First-principles data

At the r2SCAN on r2SCAN+rVV10 geometries level, a surface Hf atom (bonded to 5 O, and to F of the adsorbate; 1.3 Å below the adsorbate-free surface's top heavy atom) beside reacted NF3 (split into NO (with O from the slab, on O) and 3 × F (on Hf)) on hydroxylated monoclinic HfO2(001), with 7.6 bridging OH per nm² (coverage 0.95 per nm²) (remark: other products may be lower) shows a ground-state q_Bader(Hf) of 2.61 e and a Bader atomic charge q(Hf) in the core-hole final state, hole charge counted of 2.77 e.